Simulation summary

Task: estimate the HSE06 result for BaIn2MgPd2 [P-3m1].
Answer: formation energy per atom -0.70 eV atom⁻¹

Q: What does SOGGA11 give for CaGa2GePd [I4mm]?
A: The formation energy per atom is -0.69 eV atom⁻¹.

Q: What does r2SCAN give for ordered Cs0.5Rb0.5BiF4 [C2]?
A: The formation energy per atom is -2.74 eV atom⁻¹.

Task: estimate the r2SCAN result for ordered CuIn0.5Ga0.5Se2 [I-42m].
Answer: formation energy per atom -0.56 eV atom⁻¹

Q: What does PET-MAD-S 1.6 (machine-learned potential) give for CGe5Sn2 [R3m]?
A: The formation energy per atom is 0.45 eV atom⁻¹.

Task: estimate the r2SCAN result for GaIrTiZn [F-43m].
Answer: formation energy per atom -0.59 eV atom⁻¹

Q: What does HSE06 give for NbTiVW [F-43m]?
A: The formation energy per atom is 0.08 eV atom⁻¹.

Q: What does PET-MAD-S 1.6 (machine-learned potential) give for ordered Ba0.25Ca0.75Ge2 [R32]?
A: The formation energy per atom is -0.44 eV atom⁻¹.

Q: What does WC give for MgPd2As [Fm-3m]?
A: The formation energy per atom is -0.52 eV atom⁻¹.

Q: What does mBEEF give for CdNaRbSe2 [I-4m2]?
A: The formation energy per atom is -1.07 eV atom⁻¹.

Q: What does HSE06 give for Pd3Se2 [R32] (remark: doubtful: it includes the strain energy of another functional's geometry)?
A: The formation energy per atom is -0.40 eV atom⁻¹.

Q: What does HSE06 give for IrNiSi2 [Pmc21]?
A: The formation energy per atom is -0.70 eV atom⁻¹.